DFT results

When InAl4PAs4 (R3m) (+1.5% axial strain along [0001] at fixed cross-section) is calculated with DFT (PBEsol) (remark: without LO-TO splitting), the highest optical phonon frequency at Γ is 418 cm^-1.
We ran PBEsol+D3(BJ) on AgZn2InO4 (silver zinc indium oxide) (I-42m) and found that its V/N is 13.5 Å3/atom.
When the Ca-Sc-Pd compound CaSc2Pd3 (P4/mmm) is calculated with DFT (PBEsol), the compression modulus is 90 GPa.
When NaPd2H (Fd-3m) is calculated with mBEEF, the V/N is 15.6 Å3/atom.
When Pb6S2Te3Se (Amm2) is calculated with DFT (r2SCAN), the formation energy from the elements is -0.55 eV/atom.
We ran optB88-vdW on CoCuAl (P4/nmm) (remark: doubtful: it includes the strain energy of another functional's geometry) and found that its formation energy from the elements is -0.23 eV/atom.
When MgV2Cl6 (C2/m) is calculated with rVV10 (remark: not the ground state), the lowest q = 0 optical phonon frequency ν_opt (minus sign if imaginary) is 78.39 cm^-1.
When zincblende MgTe is calculated with HSE06+BSE, the RI at 589 nm (incl. excitons) is 2.773.
When SnGe2Se6 (C2/c) is calculated with AM05, the V/N is 29.3 Å3/atom.
We ran DFT (PBEsol) on Ba2LaTaO6 (C2/m) and found that its compression modulus is 132 GPa.
We ran r2SCAN+rVV10 on Sn2Hg2SeTe3 (R3m) and found that its calculated E_gap is 0.00 eV.
When W2Re (Cmmm) is calculated with GAM, the formation energy from the elements is 0.05 eV/atom.